DFT results

Within r2SCAN with half a core hole, a hydroxyl's O at interstitial H (charge +1) in amorphous Ga-Zn mixed oxide with a molar Ga-to-Zn ratio of 1:1 (remark: such values missed their lab check; a learned potential made the glass; some sites include a lasting rearrangement of the glass) is found to have a shift of the centroid of the O K-edge absorption (relative to the same atom without the defect, mean over the 9 sites where it's bonded to 1 Ga and 2 Zn) of 1.24 eV and a shift of the centroid of the O K-edge absorption (relative to the same atom without the defect, mean over the 5 sites where it's bonded to 3 Zn) of 1.36 eV.

The O atom (of those within 4 Å) whose 1s level changes most at an O vacancy (charge 0) in amorphous oxide with a metal composition of In:Ga:Zn = 5:1:3 was studied in r2SCAN with half a core hole (remark: such values missed their lab check; a learned potential made the glass; some sites may ionize in a larger cell; some sites aren't minima in HSE06), where its shift of the centroid of the O K-edge absorption (relative to the same atom without the defect, mean over 21 sites) equals -0.10 eV, its shift of the centroid of the O K-edge absorption (relative to the same atom without the defect, lowest of 21 sites) equals -0.54 eV, its shift of the centroid of the O K-edge absorption (relative to the same atom without the defect, highest of 21 sites) equals 0.27 eV, its scatter (1σ) of the shift of the centroid of the O K-edge absorption (over 21 sites) equals 0.21 eV, its shift of the centroid of the O K-edge absorption (relative to the same atom without the defect, mean over the 6 sites where it's bonded to 2 In and 1 Ga) equals -0.05 eV and its shift of the centroid of the O K-edge absorption (relative to the same atom without the defect, mean over the 5 sites where it's bonded to 3 In and 1 Zn) equals -0.18 eV.

Within LAK with a full core hole on r2SCAN geometries, a hydroxyl's O at interstitial H (charge +1) in InGaZnO4 in a low-density amorphous state at 5.24 g/cm³ (remark: such values missed their lab check; a learned potential made the glass; some sites aren't minima in HSE06; some sites include a lasting rearrangement of the glass) is found to have a shift of the centroid of the O K-edge absorption (relative to the same atom without the defect, mean over the 3 sites where it's bonded to 3 Zn) of 0.97 eV.